trigonal MoTaS3Se [P-3m1, no. 164] was studied in optB88-vdW, where its density of electronic states g(E) within roughly 0.4 eV on either side of the Fermi level equals 0.334 states/eV per atom.
orthorhombic SnHfTe4 [Imma, no. 74] was studied in SCAN, where its density of electronic states g(E) within roughly 0.4 eV on either side of the Fermi level equals 0.484 states/eV per atom.
tetragonal NbZrHf2O8 [P-4m2, no. 115] (+2.4% biaxial (001) strain at constant perpendicular cell length) was studied in DFT-PBEsol (remark: doubtful: the average over energy may be far from the value at the Fermi level itself, and can even change the other way), where its density of electronic states g(E) within roughly 0.4 eV on either side of the Fermi level equals 0.252 states/eV per atom.
Within PW91, tetragonal V3HfO8 [P-4m2, no. 115] is found to have a density of electronic states g(E) within roughly 0.4 eV on either side of the Fermi level of 0.513 states/eV per atom, a spin polarization near EF of 97.99 % and a maximum local spin moment of 1.112 Bohr magnetons.
monoclinic VNaS2 [C2/m, no. 12] (biaxial ε∥ = +3%, (001) plane) was studied in DFT (r2SCAN) (remark: doubtful: the cells may be in different spin or electronic states, so their differences needn't come from the stated change), where its density of electronic states g(E) within roughly 0.4 eV on either side of the Fermi level equals 0.488 states/eV per atom and its maximum local spin moment equals 1.785 Bohr magnetons.
Within DFT (LDA), trigonal In3Ag2Au3Pd4 [P-3m1, no. 164] (at 3 GPa) is found to have a density of electronic states g(E) within roughly 0.4 eV on either side of the Fermi level of 0.337 states/eV per atom.
Within DFT-PBE, tetragonal MoW3S12 [P4/mmm, no. 123] (remark: doubtful) is found to have a density of electronic states g(E) within roughly 0.4 eV on either side of the Fermi level of 0.623 states/eV per atom.
Within LAK, hexagonal NbTaN2 [P-6, no. 174] (biaxial ε∥ = -1.5%, (0001) plane) is found to have a density of electronic states g(E) within roughly 0.4 eV on either side of the Fermi level of 0.103 states/eV per atom.
Within DFT-PBE, trigonal Pb3P2As4I4 [P3m1, no. 156] (with the lattice vectors of Ba3P2As4I4) (remark: doubtful: the average over energy may be far from the value at the Fermi level itself, and can even change the other way) is found to have a density of electronic states g(E) within roughly 0.4 eV on either side of the Fermi level of 0.593 states/eV per atom.
trigonal TaSiC2 [P3m1, no. 156] (biaxial ε∥ = +3%, (0001) plane) was studied in DFT-PBEsol, where its density of electronic states g(E) within roughly 0.4 eV on either side of the Fermi level equals 0.278 states/eV per atom, its total energy per atom referenced to zero strain equals 23.33 meV/atom and its average in-plane stress (σxx + σyy)/2 (tensile > 0) equals 10.28 GPa.
Within DFT-PBEsol, MgCuAl4O8 [F-43m] (remark: doubtful) is found to have a density of electronic states g(E) within roughly 0.4 eV on either side of the Fermi level of 0.239 states/eV per atom and a spin polarization near EF of -77.07 %.
IrNi2Cu [P4/mmm] was studied in optB88-vdW, where its density of electronic states g(E) within roughly 0.4 eV on either side of the Fermi level equals 1.471 states/eV per atom, its spin polarization near EF equals -24.51 % and its maximum local spin moment equals 0.500 Bohr magnetons.
Within DFT-PBE, monoclinic Ca4SbNbS8 [C2/m, no. 12] (remark: doubtful: the average over energy may be far from the value at the Fermi level itself, and can even change the other way) is found to have a density of electronic states g(E) within roughly 0.4 eV on either side of the Fermi level of 0.205 states/eV per atom.
Within DFT-PBEsol, hexagonal Ni13Y3B2 [P6/mmm, no. 191] (at 4.5 GPa) is found to have a density of electronic states g(E) within roughly 0.4 eV on either side of the Fermi level of 0.752 states/eV per atom, a spin polarization near EF of -10.51 % and a maximum local spin moment of 0.180 Bohr magnetons.
Within DFT-PBE, monoclinic Ta3HfO8 [C2/m, no. 12] (with the lattice vectors of HfTi3O8) is found to have a density of electronic states g(E) within roughly 0.4 eV on either side of the Fermi level of 0.491 states/eV per atom.
CoNi2B3 [Cmcm] was studied in DFT (r2SCAN), where its density of electronic states g(E) within roughly 0.4 eV on either side of the Fermi level equals 0.372 states/eV per atom and its relative energy E_rel (reference: Amm2 ordering) equals 0.775 meV/atom.
monoclinic MoNbSe4 [P21/m, no. 11] was studied in PBE+D3(BJ), where its density of electronic states g(E) within roughly 0.4 eV on either side of the Fermi level equals 0.402 states/eV per atom.
trigonal MoWTa2Se8 [P3m1, no. 156] was studied in vdW-DF-cx, where its density of electronic states g(E) within roughly 0.4 eV on either side of the Fermi level equals 0.353 states/eV per atom.
rhombohedral Co8NbTa3 [R3m, no. 160] (↑↓↑↓ spin stacking of (11-20) planes) was studied in DFT-PBEsol, where its density of electronic states g(E) within roughly 0.4 eV on either side of the Fermi level equals 1.432 states/eV per atom, its maximum local spin moment equals 0.000 Bohr magnetons and its total energy with respect to the ferromagnetically initialised solution equals 1.15 meV per Co atom.
trigonal Ti5S2Se8 [P-3m1, no. 164] was studied in DFT (LDA), where its density of electronic states g(E) within roughly 0.4 eV on either side of the Fermi level equals 0.336 states/eV per atom.
Within DFT-PBE, monoclinic Ti3NbO8 [C2/m, no. 12] (biaxial ε∥ = +1.2%, (001) plane) (remark: doubtful) is found to have a density of electronic states g(E) within roughly 0.4 eV on either side of the Fermi level of 0.364 states/eV per atom.
Within DFT-PBEsol, δ-molybdenum mononitride [P63mc, no. 186] (biaxial ε∥ = -2%, (0001) plane) is found to have a density of electronic states g(E) within roughly 0.4 eV on either side of the Fermi level of 0.428 states/eV per atom, a total energy per atom referenced to zero strain of 17.57 meV/atom and an average in-plane stress (σxx + σyy)/2 (tensile > 0) of -13.82 GPa.
Within DFT-PBE, orthorhombic zirconium diarsenide (ZrAs2) [Pnma, no. 62] (+4.5% biaxial (100) strain at constant perpendicular cell length) is found to have a density of electronic states g(E) within roughly 0.4 eV on either side of the Fermi level of 0.228 states/eV per atom, a total energy per atom referenced to zero strain of 56.02 meV/atom and an average in-plane stress (σxx + σyy)/2 (tensile > 0) of 9.173 GPa.
Within DFT-PBEsol, rhombohedral Ga4Fe6Li [R-3m, no. 166] (biaxial ε∥ = -3%, (0001) plane) is found to have a density of electronic states g(E) within roughly 0.4 eV on either side of the Fermi level of 0.565 states/eV per atom, a spin polarization near EF of -22.72 %, a maximum local spin moment of 1.906 Bohr magnetons and an average in-plane stress (σxx + σyy)/2 (tensile > 0) of -13.77 GPa.
AlO [F-43m] was studied in DFT-PBE, where its density of electronic states g(E) within roughly 0.4 eV on either side of the Fermi level equals 0.370 states/eV per atom.
Within DFT (r2SCAN), cubic AgRbF3 [Pm-3m, no. 221] (starting from the Pm-3m structure) is found to have a density of electronic states g(E) within roughly 0.4 eV on either side of the Fermi level of 0.279 states/eV per atom, a polycrystalline shear modulus in the Voigt-Reuss-Hill approximation of 21.59 GPa, a Hill-averaged Young's modulus of 58.64 GPa, a second-order elastic constant C11 of 109.9 GPa, a second-order elastic constant C12 of 48.24 GPa and a second-order elastic constant C44 of 16.97 GPa.
Within DFT-PBE, orthorhombic NiCo8Fe2Mn [Cmm2, no. 35] (biaxial ε∥ = -3.6%, (001) plane) is found to have a density of electronic states g(E) within roughly 0.4 eV on either side of the Fermi level of 1.215 states/eV per atom, a spin polarization near EF of -38.98 %, a maximum local spin moment of 2.667 Bohr magnetons and an average in-plane stress (σxx + σyy)/2 (tensile > 0) of -10.26 GPa.
Within SCAN, monoclinic Ir2NbHfO8 [C2/m, no. 12] is found to have a density of electronic states g(E) within roughly 0.4 eV on either side of the Fermi level of 0.271 states/eV per atom.
orthorhombic ZnFe2LiAs2 [Pmma, no. 51] (biaxial ε∥ = +2%, (001) plane) was studied in DFT (LDA), where its density of electronic states g(E) within roughly 0.4 eV on either side of the Fermi level equals 0.547 states/eV per atom.
orthorhombic Ni9FeMn2 [Cmmm, no. 65] was studied in DFT-PBEsol, where its density of electronic states g(E) within roughly 0.4 eV on either side of the Fermi level equals 0.862 states/eV per atom, its spin polarization near EF equals -9.96 % and its maximum local spin moment equals 3.100 Bohr magnetons.
Within DFT-PBE, orthorhombic MoWAsP [Pmm2, no. 25] (+3% axial strain in the [010] direction) is found to have a density of electronic states g(E) within roughly 0.4 eV on either side of the Fermi level of 0.505 states/eV per atom, a total energy per atom referenced to zero strain of 11.43 meV/atom and a σ_uniaxial (tensile > 0) of 7.898 GPa.
Within PW91, Li2Cu4BiAsO8 [P4mm] (on the lattice of Li2Pd4BiAsO8) (remark: doubtful) is found to have a density of electronic states g(E) within roughly 0.4 eV on either side of the Fermi level of 0.366 states/eV per atom.